Computed values

PBEsol gives GdFeGe₂ (space group Cmcm) a net moment of 1.9 μB/atom.
mBEEF predicts that VCu₃ (space group P6₃/mmc) has a net moment of 0.0 μB/atom.